Relaxed structures from a DFT study of Zn on Al's site near the interface of amorphous Al2O3 on amorphous InGaZn4O7

They can include metastable forms and reference structures, such as a clean host or a free molecule. Learned potentials proposed many of the starting structures, and made any amorphous part.

A periodic cell (Al103Ga22In22O310Zn89, charge -1), relaxed in HSE06:
546
Lattice="11 11 0 -11 11 0 0 0 25.5228" pbc="T T T"
Zn 3.557 4.415 0.022
O -8.828 11.317 0.004
Zn 3.56 15.387 0.022
Al -7.39 12.35 0.052
Zn 0.547 1.33 0.184
O -2.499 7.73 0.173
Zn 0.551 12.375 0.153
O -5.493 14.903 0.172
O 5.526 14.917 0.156
O -2.439 18.76 0.165
Al -0.312 4.572 0.335
Zn 5.025 8.642 0.312
Al -0.315 15.596 0.317
Zn 2.239 7.04 0.351
Zn -5.924 8.634 0.385
Zn 2.242 17.966 0.355
Zn -0.487 18.915 0.416
Zn -0.536 7.798 0.544
Ga -4.374 11.494 0.523
Ga 6.627 11.497 0.477
O -4.033 9.723 0.601
O 7.016 9.74 0.554
In -3.458 5.802 0.651
O 3.141 8.88 0.679
In -3.438 16.837 0.655
O -7.812 8.835 0.783
O 2.992 5.646 1.399
O -5.014 7.187 1.425
O 5.992 7.224 1.393
Zn -2.396 13.311 1.41
Zn 8.608 13.281 1.409
O 2.985 16.6 1.422
O 3.934 12.844 1.631
O -7.042 12.858 1.71
O -0.576 1.548 1.831
O -0.576 12.563 1.797
O -3.236 3.963 2.059
O -0.135 4.462 2.121
In -3.275 8.425 2.117
In 7.726 8.464 2.088
O -4.137 12.367 2.121
O 6.845 12.356 2.088
O -3.241 14.991 2.06
O -0.14 15.476 2.103
O 0.857 18.6 2.101
O 0.866 7.563 2.163
In 5.709 14.191 2.24
In -5.292 14.204 2.264
Zn 4.456 6.534 2.363
Zn 4.44 17.517 2.382
O -2.359 6.563 2.533
Zn 2.366 8.916 2.507
Zn 1.377 5.68 2.56
Zn -8.648 8.895 2.618
Zn 1.351 16.698 2.567
O -2.363 17.6 2.558
Zn -0.321 10.866 2.694
Zn 10.715 10.893 2.799
O -1.474 9.331 2.945
O -1.478 20.365 2.939
O 1.66 10.69 3.007
Ga 3.05 11.969 3.001
O -9.323 10.681 3.058
Ga -7.947 11.959 3.062
Zn 0.321 13.784 3.145
Zn 0.328 2.787 3.162
O 4.851 4.883 3.304
O 4.871 15.869 3.299
Zn -0.531 18.696 3.532
In -2.064 4.816 3.63
Zn -0.491 7.703 3.589
O -7.212 7.912 3.628
O 3.774 7.937 3.591
O -4.044 9.576 3.639
O 6.941 9.587 3.622
In -2.068 15.83 3.631
O 2.174 2.446 3.806
O 4.372 11.027 3.835
Zn 6.285 11.641 3.842
O 2.175 13.444 3.773
O -6.599 11.014 3.858
Zn -4.695 11.651 3.869
O 5.527 13.544 4.345
Zn -5.714 8.938 4.441
Zn 5.275 8.936 4.42
O -5.455 13.551 4.365
O 1.957 16.452 4.441
O 1.956 5.469 4.452
In 3.428 3.865 4.647
Ga -2.357 10.006 4.584
Ga 8.623 10.007 4.579
In 3.445 14.848 4.62
O -0.791 3.4 4.696
O -0.737 11.173 4.732
O -0.796 14.397 4.676
Zn -5.236 5.705 4.828
O 10.263 11.153 4.788
Zn -5.252 16.71 4.826
O 0.913 8.413 4.916
O 0.91 19.37 4.867
O -1.053 6.311 5.024
Zn 1.046 10.372 5.035
O -1.041 17.297 5.02
Zn 2.597 7.34 5.057
Zn 2.597 18.305 5.079
Zn -9.996 10.314 5.202
O -3.419 5.001 5.28
O 7.658 11.427 5.34
O -3.425 16.019 5.279
O -3.329 11.414 5.364
O 6.329 7.364 5.548
O -4.646 7.356 5.558
In 0.382 4.843 5.74
Zn 4.218 11.447 5.727
Zn -6.747 11.456 5.745
In 0.385 15.822 5.732
O -2.073 8.636 5.787
O -2.089 19.619 5.755
Ga -2.867 6.859 5.905
Zn -1.588 12.53 5.928
Zn 9.411 12.537 5.936
Ga -2.894 17.861 5.897
O -6.36 15.636 6.09
O 4.633 15.636 6.079
O -5.905 9.73 6.204
O 5.087 9.739 6.179
O -8.603 11.214 6.215
O 2.359 11.184 6.207
In -4.558 14.22 6.187
In 6.435 14.208 6.176
In -0.26 7.969 6.63
In -0.278 18.923 6.592
O 1.801 3.585 6.674
O 1.788 14.565 6.679
O 3.233 7.724 6.845
O 3.238 18.721 6.85
Zn -4.366 10.797 6.921
Zn 6.616 10.813 6.898
Zn 1.514 1.663 7.034
O -5.629 12.452 7.025
O 5.338 12.455 7.002
Zn 1.503 12.641 7.045
O 8.173 13.441 7.147
O -2.811 13.459 7.143
Zn -5.685 8.117 7.228
Zn 5.289 8.126 7.213
O 0.55 6.163 7.423
O 0.555 17.15 7.419
Zn -8.25 9.577 7.46
Zn 2.718 9.574 7.471
O 0.723 20.453 7.49
O -0.304 1.468 7.6
O -0.315 12.445 7.604
O -2.273 6.912 7.734
O 0.742 9.372 7.681
O -2.267 17.918 7.717
Zn 4.686 5.125 7.975
Zn 4.684 16.115 7.968
O -4.743 15.047 8.195
O 6.255 15.044 8.183
Zn 2.318 17.778 8.239
Zn 2.307 6.804 8.252
Ga 1.972 3.837 8.528
O -5.397 6.755 8.542
O 5.61 6.768 8.529
O -4.226 9.663 8.473
O 6.766 9.681 8.45
Ga 1.971 14.822 8.531
Zn -1.297 2.86 8.551
Zn -6.763 12.177 8.584
Zn 4.234 12.176 8.581
Zn -1.297 13.853 8.552
Zn 0.038 21.827 8.648
Zn 0.031 10.833 8.687
Zn -3.686 5.633 8.828
Zn -4 13.371 8.807
Zn 6.996 13.375 8.809
Zn -3.683 16.631 8.837
O -7.168 10.296 8.919
O 3.827 10.294 8.92
O -8.443 13.119 8.894
O 2.552 13.107 8.899
Zn -0.747 5.727 8.969
Zn -0.739 16.713 8.969
O 3.115 5.124 9.111
In -2.664 8.521 9.143
In 8.313 8.523 9.121
O 3.116 16.114 9.11
O -2.21 4.472 9.345
O -2.204 15.47 9.348
O 0.396 4.009 9.422
O 0.402 14.998 9.435
O -1.505 10.131 9.738
O 9.505 10.119 9.697
O 2.404 7.706 9.903
O -5.311 12.406 9.933
O 5.684 12.413 9.932
O 2.375 18.727 9.862
Zn -5.283 10.25 10.114
Zn 5.705 10.25 10.097
O -2.434 13.044 10.086
O 8.564 13.047 10.082
O -0.532 7.121 10.292
O -9.824 10.959 10.255
O 1.177 10.974 10.288
O -0.525 18.108 10.285
O -3.449 7.103 10.424
Zn -5.458 7.278 10.405
Zn 5.531 7.282 10.393
O -3.451 18.099 10.407
In -8.144 9.607 10.688
In 2.853 9.611 10.697
Ga 8.572 11.373 10.818
Ga -2.431 11.385 10.86
In -8.85 12.686 10.979
In 2.153 12.692 10.999
Ga -2.574 3.684 11.114
Ga 1.105 7.263 11.09
Ga -2.564 14.673 11.12
Ga 1.112 18.252 11.076
Zn 3.475 5.108 11.235
O -6.227 8.845 11.244
O 4.777 8.85 11.242
Zn 3.486 16.105 11.241
Zn 0.403 4.398 11.389
Zn -0.214 9.974 11.425
O -3.831 10.422 11.417
O 7.181 10.398 11.375
Ga -5.59 13.472 11.396
Ga 5.408 13.473 11.402
O -4.383 14.887 11.36
O 6.609 14.895 11.368
Zn 0.42 15.392 11.403
Zn -0.213 20.958 11.398
O -7.291 14.179 11.483
O 3.708 14.182 11.488
Zn -2.004 6.974 11.747
Zn -2.005 17.956 11.727
O -7.505 11.311 11.806
O 3.498 11.314 11.827
O -1.402 4.936 11.852
O 4.962 6.14 11.938
O -1.389 15.924 11.856
O -6.04 6.147 11.955
O 1.212 19.809 12.043
O 0.727 2.65 12.146
O 1.707 5.755 12.059
O 1.209 8.82 12.058
O 1.727 16.761 12.061
O -1.193 11.44 12.197
O 9.798 11.422 12.165
O 0.745 13.656 12.187
O -1.58 19.654 12.65
O -1.574 8.668 12.675
Zn -4.515 5.306 12.796
Zn -4.519 16.293 12.783
O -2.529 2.638 12.893
O -2.53 13.628 12.903
Zn 4.753 7.848 12.976
Zn -6.246 7.861 12.99
Zn 7.762 9.595 13.027
Ga -0.807 1.968 13.115
Zn -3.237 9.595 13.053
O -5.371 12.635 13.138
O 5.638 12.638 13.139
Ga -0.795 12.979 13.165
Al -6.878 11.529 13.41
Al 4.13 11.533 13.428
O -2.986 6.256 13.63
O -2.986 17.241 13.609
Zn 0.049 8.613 13.724
Zn 0.036 19.574 13.694
Zn -1.321 5.296 13.806
O 3.013 7.524 13.85
Zn -1.323 16.278 13.81
O 3.024 18.537 13.887
Al 2.012 6.058 14.029
Zn 1.564 2.696 14.145
O -4.639 8.346 14.113
O 6.364 8.34 14.1
Ga -3.875 13.408 14.127
Ga 7.126 13.426 14.121
Zn -6.682 14.235 14.077
Zn 4.323 14.254 14.115
Al 2.027 17.072 14.052
O 2.743 4.416 14.211
O 0.23 6.697 14.23
Zn 1.582 13.685 14.18
O 0.24 17.666 14.235
O -6.756 9.991 14.338
O 4.246 9.983 14.346
O -7.826 12.648 14.264
O 3.204 12.661 14.298
O -4.795 15.061 14.335
O 6.197 15.072 14.349
O 2.735 15.427 14.252
O 0.186 1.253 14.426
O -0.434 3.755 14.397
O -0.463 14.722 14.416
O 0.214 12.24 14.461
O -3.765 10.651 14.639
O 7.226 10.661 14.607
O 1.251 20.637 14.831
Al -8.132 8.929 14.945
Al 2.886 8.894 14.938
O 1.284 9.648 14.886
Al -3.416 7.335 14.997
Al -3.415 18.323 14.969
Al -5.195 9.777 15.271
Al 5.813 9.775 15.256
Al -10.628 11.002 15.554
Al 0.399 11.014 15.626
O -3.195 12.886 15.785
O 7.817 12.902 15.771
O -1.936 18.818 15.842
O -1.953 7.84 15.892
O 9.719 10.417 15.95
O 4.356 5.661 15.984
O 1.809 5.958 15.957
O -1.259 10.42 15.997
Al -2.848 11.179 16.017
Al 8.14 11.193 15.985
Al -5.09 15.775 16.042
O 4.342 16.689 16.024
O 1.831 17.017 15.999
Al -0.212 3.796 16.115
Al 2.971 4.416 16.13
Al 0.205 6.717 16.054
O -6.405 14.22 16.132
Al -0.233 14.768 16.135
Al 5.904 15.789 16.069
Al 0.196 17.715 16.061
O -4.211 6.395 16.223
O 4.606 14.253 16.176
Al 2.965 15.44 16.172
O -4.191 17.388 16.215
O 1.508 3.238 16.254
O 1.502 14.261 16.292
O 3.238 8.285 16.536
O -0.879 5.434 16.593
O -7.809 8.434 16.588
O -5.666 11.159 16.57
O 5.353 11.178 16.56
O -0.887 16.42 16.583
O -4.623 8.91 16.71
O 6.413 8.92 16.692
O -3.577 4.182 16.975
Al -1.236 8.968 17.023
O -3.598 15.175 16.968
Al -1.26 19.967 16.967
O 0.372 8.191 17.063
O -10.096 11.531 17.061
O 0.88 11.585 17.141
Al -6.163 12.78 17.109
Al 4.861 12.796 17.137
O 0.344 19.2 17.066
O -1.139 2.911 17.252
O -1.156 13.877 17.267
Al 3.556 6.461 17.391
Al 3.513 17.492 17.42
Al 1.622 1.989 17.532
Al -3.056 13.558 17.529
Al 7.981 13.557 17.526
Al -2.443 16.382 17.536
Al -2.417 5.372 17.56
Al 1.638 13.029 17.595
O 7.763 11.035 17.728
Al -4.576 7.459 17.791
Al 6.43 7.468 17.783
Al 2.005 8.588 17.794
O -3.256 11.006 17.755
Al 1.936 19.674 17.828
O 3.098 4.696 17.912
O -7.711 12.522 17.937
Al -4.912 10.249 17.995
Al 6.111 10.259 17.977
O 3.313 12.578 17.977
O 3.061 15.738 17.955
O -4.849 13.354 18.193
O 6.194 13.378 18.211
O 5.055 6.538 18.422
O -5.968 6.554 18.434
O -3.21 6.605 18.555
O 2.453 7.134 18.603
O 2.491 10.002 18.612
O -3.205 17.621 18.552
O 2.437 18.224 18.627
O -1.458 9.477 18.717
O -1.504 20.444 18.662
O -8.768 10.052 18.845
O 1.103 2.936 18.918
O 1.082 13.972 18.974
Al -0.782 3.098 19.109
O -1.803 4.611 19.122
O -5.028 8.819 19.08
O 5.984 8.821 19.055
O 8.812 12.921 19.088
O -2.293 12.957 19.103
Al -0.835 14.088 19.118
O -1.828 15.61 19.081
Al 8.967 11.159 19.234
Al 3.406 11.324 19.245
O -5.896 11.138 19.349
Al -2.077 11.191 19.278
O 5.172 11.178 19.309
Al -7.654 11.355 19.266
Al 2.533 4.184 19.475
Al 2.513 15.213 19.527
Al -5.253 14.089 19.725
Al 5.759 14.117 19.733
O -4.536 15.685 20.044
O -4.532 4.714 20.068
O 1.157 5.272 20.06
Al -5.805 5.94 20.079
Al 5.203 5.924 20.072
O 0.765 8.336 20.107
Al -0.937 8.558 20.134
Zn 1.104 10.264 20.056
O -7.055 14.078 20.095
O 3.97 14.145 20.124
O 1.129 16.348 20.058
Al -2.819 16.642 20.142
O 0.734 19.428 20.139
Al -0.991 19.521 20.061
Al -2.809 5.669 20.158
Al 2.032 6.968 20.316
O 10.687 11.261 20.262
O -0.47 11.42 20.277
Al 2.029 17.987 20.331
Al -9.808 10.155 20.421
O -1.739 7.096 20.487
O -1.662 18.012 20.46
O 3.596 5.534 20.628
Al 5.06 8.629 20.553
Al -5.961 8.655 20.573
O -3.242 10.798 20.597
O 7.793 10.821 20.551
O 3.569 16.607 20.633
O -8.549 11.431 20.796
O 2.514 11.427 20.763
O -0.446 3.034 20.944
Al -4.886 11.347 20.908
Al 6.145 11.353 20.858
O 3.362 8.264 20.955
O -7.691 8.355 20.98
O -0.546 14.127 20.956
O 5.889 7.146 21.174
O -5.15 7.167 21.189
O -5.096 13.074 21.16
O 5.924 13.076 21.154
Al 0.603 4.36 21.427
Al 0.541 15.428 21.408
O 5.341 9.98 21.623
O -1.465 20.198 21.644
Al -0.245 1.435 21.668
O -1.378 9.251 21.73
O -5.712 9.984 21.678
Al -0.311 12.528 21.673
Al -6.759 13.636 21.846
Al 4.276 13.614 21.845
O 2.211 3.732 22.046
O -2.597 5.563 22.027
O 2.165 14.835 22.006
O -2.623 16.556 22.011
O 1.844 6.6 22.121
O 1.831 17.668 22.136
Al -1.976 7.316 22.219
Al 8.422 10.495 22.223
Al -1.959 18.3 22.183
Al -2.554 10.511 22.26
O -10.044 10.076 22.358
Al 3.289 5.327 22.496
Al 2.321 11.31 22.535
O 9.246 12.139 22.526
Al 3.277 16.35 22.494
Al -8.65 11.325 22.584
O -1.778 12.169 22.582
Al -8.028 8.081 22.746
Al 3.007 8.053 22.721
O 3.945 12.147 22.782
O -7.043 12.152 22.779
O 1.067 12.697 22.832
O -6.286 15.073 22.825
O 4.706 15.08 22.812
O 1.067 1.613 22.942
O -0.195 4.797 22.966
O 7.652 7.929 22.999
O -3.381 7.972 22.995
O 1.005 10.125 22.981
O -4.181 11.339 22.995
O 6.848 11.327 22.97
O -0.221 15.857 22.966
Al -5.032 7.231 23.072
Al 5.994 7.209 23.068
O -6.793 6.838 23.154
O 4.232 6.804 23.155
Al -2.026 4.589 23.339
O -0.597 7.47 23.326
Al -2.055 15.601 23.338
O -0.559 18.507 23.273
O 3.359 9.783 23.42
Al 5.067 10.536 23.35
Al -5.941 10.575 23.395
O -3.456 14.399 23.409
O 7.561 14.392 23.389
Al -0.381 20.317 23.363
O -7.748 9.856 23.496
Al 7.898 12.668 23.534
Al -0.444 9.291 23.554
Al -3.138 12.679 23.563
Al 0.826 6.361 23.654
Al 1.638 14.286 23.721
Al 0.821 17.37 23.65
Al 1.645 3.268 23.774
O 8.968 9.951 23.887
O -2.089 9.968 23.959
Al -4.967 15.225 24.007
Al 6.043 15.228 23.98
O 2.28 5.08 24.077
O -5.259 8.868 24.103
O 5.792 8.852 24.076
O 2.278 16.109 24.077
O -4.465 5.889 24.188
O 1.916 7.851 24.166
O -4.449 16.879 24.209
O 1.939 18.878 24.221
Al 7.699 8.889 24.541
Al -3.346 8.885 24.57
O 2.999 13.749 24.73
Al 1.963 9.612 24.785
O -7.996 13.736 24.781
Al -8.884 9.575 25.008
O 0.384 3.151 25.096
O -1.924 4.741 25.122
O -5.965 11.412 25.094
O 5.042 11.396 25.051
O 0.385 14.187 25.058
O -1.93 15.753 25.121
O 0.296 20.549 25.078
O 0.203 9.412 25.303
O -3.029 12.489 25.284
O 7.998 12.483 25.258
O 0.364 6.13 25.439
O 2.126 11.329 25.4
O 0.346 17.165 25.42
Al 3.591 12.324 25.481
